r2SCAN+rVV10 predicts that the band of the antisymmetric Si-C stretch of CH3 bonded to Si (mixed with the motion of the slab's own bonds; rock of CH3 bonded to Si; 2 modes per cell) at the reacting site before the step O-SiMe3* + ZrCl4 → O-ZrCl3* + SiMe3Cl (earlier: SiMe3(NMe2) binds at O-H and loses NMe2 as HNMe2) on hydroxylated (101) face of α-cristobalite SiO₂ with 4.9 OH nm⁻² present as single silanols (supercell cross-section 1.6 nm²) (remark: such values missed their lab check in r2SCAN+rVV10; less sure, as it couples to atoms that were held) has a lowest harmonic frequency in the band of 688 1/cm and a max. harmonic freq. in the band of 692 1/cm.

r2SCAN+rVV10 predicts that the band of the symmetric N-H stretch of weakly hydrogen-bonded NH2 bonded to Si (2 modes per cell) at the reacting site after the step N-H* + Mo(NtBu)2(NMe2)2 → N-Mo(NtBu)2(NMe2)* + HNMe2 on β-Si3N4(0001) with 6.0 NH2 and 6.0 NH per nm² (1.5 nm² cell) (remark: such values missed their lab check in r2SCAN+rVV10; the product may have lower forms) has a lowest harmonic frequency in the band of 3456 1/cm, a max. harmonic freq. in the band of 3482 1/cm, a band position in the harmonic approximation with the electric vector perpendicular to the surface of 3469 1/cm and a harmonic wavenumber ν̃ probed by an in-plane electric field of 3479 1/cm.